formula; symmetry; system; method; remark; result
LiNb3O8; #14; lithium self-interstitial; the study of a defect (r²SCAN, against HSE06's band edges, with one trapped carrier's self-interaction removed); -; "defect's formation energy in mid-gap, under the growth that favours it -0.98 eV; interstitial's formation energy in mid-gap, from its element -2.99 eV"
YPdSn; Pnma; -; r²SCAN+rVV10; -; "density 7.98 g/cm³; energy above competing phases -54 meV/atom; cohesive energy 5.10 eV/atom; states at Fermi level 0.42 per eV per atom"
Mg3V2O8; #64; -; r²SCAN, of the electrons alone, at long wavelengths; -; "birefringence 0.027; refractive index 1.886"
ordered Cd0.5Zn0.5S; #115; neutral zinc vacancy defect, Zn-rich limit; r²SCAN; -; formation energy 4.52 eV
Hf2Zr3N4; #12; -; r²SCAN; -; "density 9.59 g/cm³; energy above competing phases 40 meV/atom; cohesive energy 7.19 eV/atom; states at Fermi level 0.39 per eV per atom"
Ti8C4O3; #12; -; r²SCAN; -; "density 5.03 g/cm³; energy above competing phases 39 meV/atom; cohesive energy 6.81 eV/atom; states at Fermi level 0.42 per eV per atom"
calcite-type FeBO3; #167; -; r²SCAN+U; -; magnetic moment 0.00 μB/atom
CaCrO4; #141; -; an optimally tuned hybrid; -; computed band gap 4.45 eV
BaPtGe; #198; (1 1 0) surface; r²SCAN; on (110), next to Ba, Ge and Pt; "barrier to splitting adsorbed H2 in r2SCAN 0.25 eV; barrier to splitting gaseous H2 in r2SCAN 0.17 eV; energy of H2's fragments side by side in r2SCAN -0.56 eV; transition-state energy for splitting H2 in r2SCAN 0.17 eV"
Ca3Pt2Cu; #62; -; r²SCAN; -; "shear modulus 24 GPa; Young's modulus 63 GPa"
NaLi2LaBi2; #164; hydrogen interstitial defect; a hydrogen-like model (on r²SCAN+rVV10's band mass); a hydrogen-like estimate; "defect's deepest level, from the nearer band edge 0.01 eV; defect's acceptor level, above the valence-band top 0.01 eV"
In5Se8; #216; non-spin-polarized; r²SCAN+rVV10; -; formation energy -0.59 eV/atom